AlGa2N6Sc3 (#12); RPBE; electron effective mass 0.32 m_0
AlInO3 (#161); RPBE+D3; electron effective mass 0.28 m_0
Pb6CdHgSe2Te6 (Imm2); DFT-r2SCAN (remark: doubtful: the gap is so narrow that the bands may be inverted); electron effective mass 0.20 m_0
CdMgMoO8W (#3); DFT-r2SCAN; electron effective mass 2.06 m_0
AlBr2N2Nb (#6); PBE+D3(BJ); electron effective mass 0.73 m_0
GeCrTe3 (R-3); DFT-r2SCAN (remark: doubtful: the gap is so narrow that the bands may be inverted); electron effective mass 0.74 m_0
AlIn2N6Sc3 (#8); DFT-PBEsol; electron effective mass 0.30 m_0
Ga2Al2GeO8 (C2/m); DFT-PBEsol; electron effective mass 0.33 m_0
InAlZnO4 (Cm); WC; electron effective mass 0.25 m_0
Sb2Te3 (#166), two-dimensional (2D) nanosheet, number of layers: 3; LDA (VWN) (remark: doubtful: the gap is so narrow that the bands may be inverted); electron effective mass 0.08 m_0
AlB2InO6 (#148); AM05; electron effective mass 0.64 m_0
Ge3N8Si2Sn (#6); DFT-PBEsol; electron effective mass 0.30 m_0
MoTe4W (#51), two-dimensional (2D) nanosheet, 1 layer thick; rSCAN; electron effective mass 0.46 m_0
Sb4SeTe5 (#10), two-dimensional (2D) nanosheet, number of layers: 2; RPBE+D3; electron effective mass 0.10 m_0
GeLiNaO6Te (#146); PBEsol+D3(BJ); electron effective mass 0.48 m_0
Al4In4N12ScY3 (#156); DFT-PBEsol; electron effective mass 0.49 m_0
MoPtSe6Sn (#146), two-dimensional (2D) nanosheet, number of layers: 2; rev-vdW-DF2 (remark: doubtful: the cells may differ in a second way, such as a distortion that only some of them made, so their differences needn't come from the stated change); electron effective mass 0.86 m_0
β-GaS (#194); DFT (LDA) (remark: doubtful); electron effective mass 0.42 m_0
INZr (#166), two-dimensional (2D) nanosheet, 1 layer thick; PBE+D3(BJ); electron effective mass 0.62 m_0
Mg3Cd2Be2ZnS8 (P2); TPSS; electron effective mass 0.24 m_0
rhombohedral BN, two-dimensional (2D) nanosheet, number of layers: 2; rev-vdW-DF2 (remark: doubtful); electron effective mass 0.95 m_0
1T-HfS2 (P-3m1), sheet, 2 layers; GLLB-SC; electron effective mass 0.48 m_0
Al5As4GaSb2 (#8); WC; electron effective mass 0.34 m_0
Hf3S8Zr (#164), two-dimensional (2D) nanosheet, number of layers: 2; revPBE; electron effective mass 0.44 m_0
In2SeTe (#12), two-dimensional (2D) nanosheet, number of layers: 2; rev-vdW-DF2 (remark: doubtful: two programs disagree under rev-vdW-DF2); electron effective mass 0.28 m_0
AlInN8Sc6 (#8); DFT-PBEsol; electron effective mass 0.34 m_0
In2Ga2AlAs5 (Cm); DFT-PBEsol (remark: doubtful: the gap is so narrow that the bands may be inverted); electron effective mass 0.02 m_0
HfO8Sn2Zr (#16); DFT-PBE; electron effective mass 0.44 m_0
BiNi2SbY2 (#160); BLYP; electron effective mass 0.78 m_0
TlInGeCl3I3 (R3m); DFT-PBE (remark: doubtful: the gap is so narrow that the bands may be inverted); electron effective mass 0.21 m_0
La2LuScO6 (P3m1); DFT-PBE; electron effective mass 1.33 m_0
Ge2O8SiZr (#6); DFT-PBE; electron effective mass 0.47 m_0